DFT results

| formula | system | theory | remark | energy change on moving the solute from a substitutional site in bulk Mo to the segregation site [eV] |
|---|---|---|---|---|
| Y segregated at the Σ5 (210)[001] symmetric tilt grain boundary in bcc Mo | Mo-site substitution at the site of greatest compression, GB area per solute 0.89 nm² | DFT-r2SCAN | this method missed its lab check | -0.54 |